First-principles data

CaBaHfZrO₆ (Pm) | DFT (r2SCAN) | lattice constant a 5.844 Å | b lattice parameter 4.126 Å | c 5.850 Å | mass density 6.396 g cm⁻³ | nearest-neighbor distance averaged over all atoms 2.151 Å | lattice angle β of the conventional cell 91.45 degrees
Pt₂Y (Fd3̄m) | DFT (PBE) | electronic DOS in a window of about ±0.2 eV centered on the Fermi energy 0.582 states/eV per atom | polycrystalline shear modulus in the Voigt-Reuss-Hill approximation 78.67 GPa | polycrystalline Young's modulus (Hill) 204.3 GPa | C11 248.7 GPa | C12 129.2 GPa | C44 94.59 GPa
WTi₃Se₅Te₃ (P3m1) | rVV10 | electronic DOS in a window of about ±0.4 eV centered on the Fermi energy 0.562 states/eV per atom
NiAg₃ (P4/mmm), -1% uniaxial strain along [110] | WC | average Fermi velocity 5.408 10⁵ m/s
Fe₃AuAlB₇ (Pm) | DFT (PBEsol) | total magnetic moment per atom 0.0 μB/atom
MgNiHfO₄ (P4₁22) | PBE+U | average volume per atom 12 Å^3/atom
Ba₂Pd₄PAs₃ (P4mm) | PET-OMat-S (machine-learned potential) | lowest q = 0 optical phonon frequency ν_opt (minus sign if imaginary) 39.33 1/cm
Ba₃SiSe (Pm3̄m) | DFT (PBEsol) | average volume per atom 44 Å^3/atom
Co2RuPtSi8 (Pmm2) | DFT (r2SCAN) | average volume per atom 14 Å^3/atom
Fe₆GaBi (P6̄m2) | SevenNet-0 (machine-learned potential) | polycrystalline shear modulus in the Voigt-Reuss-Hill approximation 24.55 GPa | polycrystalline Young's modulus (Hill) 68.46 GPa | C11 139.2 GPa | C12 90.83 GPa | C13 88.73 GPa | C33 160.2 GPa
In₂GaAlN₄ (Cm), +0.8% biaxial strain in the (001) plane | DFT (PBEsol) | average volume per atom 13 Å^3/atom
CuAu-ordered Ga2AsSb (P-4m2) | PET-OMAD-S+D3(BJ) (machine-learned potential) | polycrystalline shear modulus in the Voigt-Reuss-Hill approximation 33.69 GPa | polycrystalline Young's modulus (Hill) 85.53 GPa | C11 111.0 GPa | C12 26.17 GPa | C13 47.65 GPa | C33 91.04 GPa